DFT results

Formula, Symmetry, Case, Theory, Remark, Result
trigonal Pt2NbSSe5, "P3m1, trigonal", pressurized to 1 GPa, rev-vdW-DF2, -, volume 20.6 Å³ per atom
CuAg6Bi2, P-62m, on the lattice of CuAg6Sb2, GGA-PBEsol, "doubtful: the k-mesh, or the interpolation on it, may be too coarse", density of states within about 0.2 eV of the Fermi level 0.299 states/eV per atom
rhombohedral AuYSTe, "R-3m, rhombohedral", fixed LaAuSTe cell, r2SCAN+D3(BJ), -, density of states within about 0.2 eV of the Fermi level 0.021 states/eV per atom
rhombohedral SrGeCl6, "R-3m, rhombohedral", -, r2SCANh, -, theoretical band gap 2.92 eV